Computed values

Formula, System, Functional, Remark, Adsorption energy (negative if bound) [eV]
SiH3(NMe2) adsorbed on α-quartz SiO2(0001) with 9.7 geminal silanols per nm², "coverage 0.70 per nm², intact", RPA@PBEsol//r²SCAN+rVV10, not checked against measurements, -0.40